Computed values

Q: What does r²SCAN give for ZnO:Li ([Li] = 10^18 cm⁻³, growth temperature 1100 °C, anion share 0.3)?
A: The Fermi level at 300 K is 1.16 eV, the acceptor level is 0.234 eV, the log10 of the compensating charge per cm³ is 17.93 and the supersaturation is -0.596 eV.